DFT results

A Nb atom occupying a Ga lattice site (NbGa) in monoclinic InGaZnO₄ in P2/m, no. 10 (Ga and Zn ordered in rows, charge +2, atom: Ga with 4 O at 1.85 to 1.90 Å, 3.3 Å from the defect) was studied in PBEsol ΔSCF on r²SCAN geometries (remark: such values missed their lab check, which had only other elements), where its core-level Ga 2p binding-energy shift (relative to the perfect crystal) equals 0.85 eV.